{"formula": "RbTl2CO3F", "sg": "#11", "xc": "hybrid DFT (HSE06)", "computed bandgap [eV]": 4.08}